First-principles data

Crystal  Symmetry  System  Theory  Remark  Result
1T-TaS2  P-3m1  Pt substituting for Ta, 1 in 9  r2SCAN  -  density of states N(E) averaged over approximately EF ± 0.4 eV 0.437 states/eV per atom
MgAgCuIn  F-43m  Au substituting for In, 1 in 8  TM  doubtful: it includes the strain energy of another functional's geometry  substitution energy -0.37 eV
Zr3S2Se4  R3, No. 146  -  LDA  -  directional harmonic mean hole mass ⟨1/mh*⟩⁻¹ 0.575 m_0
L12 TiAl3  Pm-3m  Si substituting for Al, 1 in 48  r2SCAN+SOC  -  density of states N(E) averaged over approximately EF ± 0.4 eV 0.508 states/eV per atom